Simulation summary

| formula | case | functional | remark | result |
|---|---|---|---|---|
| amorphous indium gallium oxide with an atomic In:Ga ratio of 2:1 | Ga atom (bonded to 4 O; 3.67 Å from the defect) at interstitial H (charge -1; as H on metal; nearest metals In at 1.7 Å, In at 2.7 Å, In at 2.9 Å, In at 3.3 Å and In at 3.4 Å) | HSE06 on r2SCAN geometries | such values missed their lab check; a learned potential made the glass; usually not the lowest form at this charge; includes a lasting rearrangement of the glass | quadrupole coupling C_Q of ⁷¹Ga 15.9 MHz |
| chd adsorbed on Mo(110) precovered with 1.1 PhMe per nm² | 1.75 nm² cell, chd: 1,3-cyclohexadiene | rev-vdW-DF2 | - | net Bader charge on the adsorbate -1.05 e; work function change on adsorption -0.34 eV; highest harmonic wavenumber of the adsorbate 2946 cm-1 |
| substitutional Co on an W site at the coincidence interface between tetragonal WSi₂(110) and Si-terminated cubic 3C-SiC(111) | solute occupying the most compressed W site, one per 0.71 nm², surface cells matched 4:9, rotated by 0.2°, SiC strained -1.7% and -2.5% | DFT (r2SCAN) | not checked against measurements; an idealized interface, with no sites tried inside the SiC | segregation energy from a substitutional site in bulk WSi2 (negative if bound) -1.90 eV |
| SiO₂ on the {0001} faces of 4H-SiC | Si atom (bonded to 3 O at 1.62 to 1.67 Å and 1 Si at 2.49 Å; 1.3 Å from the defect's centre; 4.6 Å into the amorphous SiO2 from the interface at the C face (000-1) of 4H-SiC) at an O vacancy (charge 0; 4.3 Å into the amorphous SiO2 from the interface at the C face (000-1) of 4H-SiC) in a stack | hybrid DFT (HSE06) | one small model of the interface | intrinsic-atomic-orbital (IAO) charge of Si (ground state) 1.43 e |